Calculated properties

[r²SCAN+rVV10 with HSE06 band edges] tetragonal ZnGeAs2(110)/tetragonal AlInP2(112) [zincblende (110)] heterojunction, fit 2 (remark: not checked against measurements): barrier height for holes going from the film to the substrate = 0.82 eV, barrier height for electrons going from the substrate to the film = -0.35 eV
[r²SCAN+rVV10 with dielectric-dependent hybrid r²SCAN band edges] cubic BeTe(110)/tetragonal AlGaAs2(100) [zincblende (110)] heterojunction, fit 3 (remark: this method missed its lab check): barrier height for holes going from the film to the substrate = -0.17 eV, barrier height for electrons going from the substrate to the film = 0.70 eV
[r²SCAN+rVV10 with HSE06 band edges] hexagonal CuAlO2(11-20)/HfO2(011) [Pbca] heterojunction: barrier height for holes going from the film to the substrate = 1.70 eV, barrier height for electrons going from the substrate to the film = -0.81 eV
[r²SCAN+rVV10] tetragonal ZnSiAs2(110)/tetragonal AgAlS2(110) heterojunction, fit 2 (remark: this method missed its lab check): barrier height for holes going from the film to the substrate = 0.89 eV, barrier height for electrons going from the substrate to the film = -0.31 eV